Calculated properties

Sc₄RhPdGa₂ (R-3m, no. 166), niobium dopant on a scandium site (next to 4 Ga, 3 Pd and 1 Rh), 1 out of 16 by r2SCAN+SOC -> density of states within about 0.4 eV of the Fermi level 0.564 states/eV per atom
Pt, (111) film, about 9 Å thick by PBEsol -> work function 5.8 eV
ordered Sc₀.₆₂₅Al₀.₃₇₅N (R-3m, no. 166) by r2SCAN+D3(BJ)-ATM (remark: doubtful: it includes the strain energy of another functional's geometry) -> formation energy -1.9 eV/atom
ordered TiIn₀.₈Ga₀.₂ (P4/mmm, no. 123) by PBEsol -> density of states within about 0.2 eV of the Fermi level 0.822 states/eV per atom, shear modulus (Hill average) 63.65 GPa, Young's modulus (Hill average) 160.7 GPa, elastic constant C11 199.9 GPa, elastic constant C12 56.84 GPa, elastic constant C13 84.12 GPa